DFT results

formula & space group & system & theory & remark & result \\
\hline
amorphous TiO2 with 4.1 OH per nm² & - & reaction O-H* + MoO2Cl2 → O-MoO2Cl* + HCl at a full inhibitor layer of aniline (bound by aniline + OH* → C6H6N* + H2O; 2.7 per nm²), less one molecule per cell,, 1.46 nm² cell, gas at 10 Pa & transition-state theory on HSE06-D3(BJ)//r2SCAN+rVV10 & not checked against measurements; one patch of a glass that a learned potential made; with estimated vibrations & log10(r_net / s⁻¹) per site at 250 °C, competing reactions neglected 4.0; log10(r_net / s⁻¹) per site at 400 °C, competing reactions neglected 3.9; log10(r_net / s⁻¹) per site at 550 °C, competing reactions neglected 3.2 \\
Pb5Rh4 & Fmmm & r2SCAN structure, axes a < b < c & LAK + Boltzmann transport with a constant relaxation time & the same calculation in r2SCAN missed its lab check on Hall coefficients for a constant mean free path; a component's sign depends on the scattering that is assumed & ordinary Hall coefficient R0 at 295 K in a weak field parallel to a (negative for electron-like carriers) -0.046 ×10⁻¹⁰ m³/C; ordinary RH (B ∥ b, B → 0, 295 K) 1.70 ×10⁻¹⁰ m³/C; low-field ordinary RH (295 K, H ∥ c) 2.61 ×10⁻¹⁰ m³/C; orientation-averaged normal Hall coefficient at 295 K (low field, negative for n-type conduction) 1.42 ×10⁻¹⁰ m³/C \\
silicon & - & defect pair of a substitutional Zn dopant and an interstitial H atom, charge 0, C1 but nearly Cs symmetry, local vibrational mode: the highest of 2, mainly a stretch of Si-H & RPBE at r2SCAN's lattice & rough, as the stretch pulls hard on its neighbours & harmonic vibrational frequency (64-site supercell, single k-point) 2081 1/cm \\
gallium nitride & - & N interstitial, charge +1, spin 1, about Cs symmetry, nucleus: N with 4 Ga at 1.90 to 1.96 Å, 2.85 Å from the atom with the most spin, mean of 2 alike & r2SCAN on HSE06 geometries & in a test radical the isotropic part was over 25% off the all-electron value & ¹⁴N Fermi contact hyperfine constant 3.89 MHz; axial part b of the ¹⁴N hyperfine interaction (A∥ = a_iso + 2b) 0.93 MHz \\
one excess Ni atom in hydrogenated a-SiCN at 39 at.% H & - & mean over cells' lowest sites & PBEsol on r2SCAN geometries & not checked against measurements; the glass is a bond-switching model & E(+1/0) - E_VBM 0.79 eV; E(0/-1) - E_VBM 2.59 eV \\
fluorinated silica glass (SiOF) at 7 at.% F (simulated as Si36F8O68) & - & reaction Si-F + H2O → Si-OH + HF of one molecule with one Si-F bond, at one 1.59 Å bond picked for a low transition state, with the attacked Si bonded to 1 F and 3 O, and the leaving F to 1 Si, with the molecule beside it, before it reacts & r2SCAN+rVV10 & the glass is a bond-switching model & r(Si_attacked–F_leaving) 1.59 Å; separation between the Si under attack and the incoming molecule's O 3.63 Å; O(molecule)–H(transferred) distance 0.97 Å; separation between the departing fluorine and the hydrogen being transferred 2.69 Å \\
the gas-phase silylation ReF6 + SiH4 → Re(SiH3)F5 + HF & - & - & ωB97X-D3(BJ) & - & length of the new rhenium–silicon bond in the first reaction product 2.50 Å; MBO of the newly formed Re–Si bond in product 1 0.91; Hirshfeld charge of Re in the first product 0.72 e; d(H–F) of the new bond in the second product 0.93 Å; BO_Mayer(H–F) of the new bond in product 2 0.97 \\
Ge-doped tetragonal Hf0.5Zr0.5O2 (P42/nmc) with 3.12% of the cation sites substituted & - & stress-free, one quasi-random Zr16Hf15GeO64 cell & GGA-PBEsol & not checked against measurements & shortest axis of the pseudocubic unit cell 5.053 Å; length of the middle pseudocubic axis 5.055 Å; longest pseudocubic lattice parameter 5.168 Å \\
gallium arsenide & - & diffusion of interstitial N, path: the lowest for long-range travel, charge 0 & r²SCAN & this method missed its lab check & ΔP_min, lowest principal value of the transition-state elastic dipole tensor less the orientational average of the ground-state one (P > 0 for expansion) -2.2 eV; second-largest eigenvalue of the migration dipole tensor P_sad − ⟨Pgs⟩, ground state averaged over its orientations, positive sign for dilation -1.2 eV; maximum eigenvalue of the elastic dipole difference P_saddle − ⟨Pgs⟩, with ⟨ ⟩ the average over orientations (positive = expansive) 5.5 eV \\
amorphous HfO2 between TiN(001) electrodes & - & Hf atom (bonded to 5 O at 2.05 to 2.48 Å and 1 N at 2.33 Å; 1.8 Å from the defect's centre; 2.4 Å into the amorphous HfO2 from the electrode's outer plane) at an O vacancy (2.0 Å into the amorphous HfO2 from the electrode's outer plane) in a stack & LAK ΔSCF on r2SCAN geometries & atoms' shifts narrowly missed their lab check; one small model of the interface; the stack has a lower, rebuilt form; the oxide's binding energies are probably too high & ΔBE (Hf 4f, Fermi-referenced solid minus vacuum-referenced HfF4 gas) -8.63 eV \\
Mo (110), bare & - & reaction Hf(NMe2)4 → Hf(NMe2)3* + NMe2* (Hf(NMe2)4 = tetrakis(dimethylamido)hafnium) at a full inhibitor layer of pyridine (bound by pyridine → C5H4N* + ½ H2; 4.6 per nm²), less one molecule per cell,, 1.54 nm² cell, gas at 10 Pa & transition-state theory on r2SCAN+rVV10 & not checked against measurements; with estimated vibrations & log10(r_net / s⁻¹) per site at 150 °C, competing reactions neglected -20.8; log10(r_net / s⁻¹) per site at 250 °C, competing reactions neglected -18.0; log10(r_net / s⁻¹) per site at 350 °C, competing reactions neglected -16.2 \\
F on O's site in amorphous In-Ga-Zn oxide (In:Ga:Zn = 5:1:6) & - & - & HISS & a learned potential made the glass; not checked against measurements; the sites that gave a value needn't be typical & O vacancy filling energy standard deviation across sites (½F2 as the source, initial charge +2, final charge +1, Fermi energy at the CBM) 0.47 eV \\
gaseous SF4 & - & name: sulfur tetrafluoride & CCSD(T)//ωB97X-D3(BJ) & - & adiabatic IP 11.78 eV; electron affinity (adiabatic) 1.47 eV \\
SiHI2 adsorbed on the Co/Si-terminated CoSi2(110) surface & - & - & RPBE//rev-vdW-DF2 & the same calculation in rev-vdW-DF2 missed its lab check; some starts fell apart, so it may be short-lived & formation energy (gas-phase references: HI, SiH4, H2) -1.79 eV \\
amorphous SiBCN (hydrogen content 8 at.%, cell composition Si28B24N54C8H10) & - & one N2 molecule, at one cell's bottleneck, in a ring of 3 Si, 4 B, 1 C and 6 N atoms, centred 1.4 Å from the nearest atom of the undisturbed glass, closest contact N to H 1.91 Å & r2SCAN on r2SCAN+rVV10 geometries & not checked against measurements; the glass is a bond-switching model; for the intact gas, which may also react with the glass & ETS − E_gas for permeation (TS: highest point of the easiest path through the glass, gas: free-gas reference state) 2.26 eV; Ea for diffusion (highest transition state on the easiest route through the glass vs. the most stable site) 2.38 eV \\
Si dangling bond back-bonded to three C atoms near the Al2O3/4H-SiC(0001) interface & - & 0.9 Å into the 4H-SiC from interface 1, the Si face, (0001), of 4H-SiC against Al2O3 & TASK & one site in one model; the same calculation in HSE06 failed its lab check & (+1/0) charge transition level above the VBM of 4H-SiC 1.33 eV; (0/-1) charge transition level above the VBM of 4H-SiC 2.25 eV \\
titanium nitride & Fm-3m & in shear on (111) along [-1-12], other stresses relaxed & RPBE & the same calculation in r2SCAN missed its lab check; in r2SCAN an instability sets in before the peak & theoretical shear strength at the first true-stress peak 26.0 GPa \\
cubic zirconium monophosphide & - & - & r2SCAN+SOC & not checked against measurements & ballistic-limit conductance per cross-sectional area, current crossing the (001) plane 0.697 ×10¹⁵ S/m²; ballistic-limit conductance per cross-sectional area, current crossing the (110) plane 0.793 ×10¹⁵ S/m²; ballistic-limit conductance per cross-sectional area, current crossing the (111) plane 0.835 ×10¹⁵ S/m²; orientation-averaged ballistic conductance per unit area 0.788 ×10¹⁵ S/m² \\
third transition state in the aqueous cleavage of the Ge-O bond of Ge(OH)3-OH by HF & - & 3 further explicit waters, etchant at 1 mol/L, associative path; at this point: Ge-O breaks & B3LYP-D4/C-PCM & - & Ge–O(leaving group) distance 2.817 Å; imaginary frequency magnitude 77 1/cm \\
aluminum & Fm-3m & Ti substituting for Al at an intrinsic stacking fault (ISF) on (111) & r2SCAN (VASP) & not checked against measurements; the reference site may not be converged & E_seg at the site nearest the fault plane, negative for binding -0.101 eV \\
gaseous GaMe(OH)2⁻ & - & doublet, anion of: dihydroxo(methyl)gallium & ωB97X-D3(BJ) & - & zero-point energy correction 1.652 eV \\
non-crystalline InGaZnO4 formed by cooling at 270 kelvin per picosecond & - & O atom (bonded to 1 In, 1 Ga and 1 Zn; 3.62 Å from the defect) at an O vacancy (charge 0; the missing O was bonded to 1 In, 1 Ga and 2 Zn; nearest metals Ga at 1.7 Å, In at 1.8 Å, Zn at 2.5 Å, Zn at 2.6 Å and Ga at 3.4 Å) & LAK on r2SCAN geometries & such values missed their lab check; a learned potential made the glass & nuclear quadrupole coupling constant C_Q of ¹⁷O -4.25 MHz \\
amorphous SiOCN (hydrogen content 11 at.%, cell composition Si40O40N18C10H14) & - & reaction Si-N + H2O → Si-OH + H-N of one molecule with one Si-N bond, at one 1.73 Å bond picked for a low transition state, with the attacked Si bonded to 2 O, 1 N and 1 C, and the leaving N to 3 Si at angles of 107° and 135° to the bond & rev-vdW-DF2 on r2SCAN+rVV10 geometries & the same calculation in r2SCAN+rVV10 missed its lab check on reaction energies; the glass is a bond-switching model; the attacked bond doesn't fully break & net reaction energy E_rxn (reference: molecule in vacuum and empty glass matrix, negative values favorable) 0.36 eV \\
amorphous Si3N4, surface groups: 4.3 NH2/nm² + 4.3 NH/nm² & - & reaction MoF6 → MoF5* + F* at a full inhibitor layer of acetic acid (bound by AcOH + NH2* → C2H3O2* + NH3; 4.3 per nm²), 1.16 nm² cell & optB88-vdW//r2SCAN+rVV10 & not checked against measurements; its edge-sharing tetrahedra may be unusually reactive; one patch of a glass that a learned potential made; the slab has a lower form & adsorbed-product state energy with respect to the isolated reactants -1.04 eV \\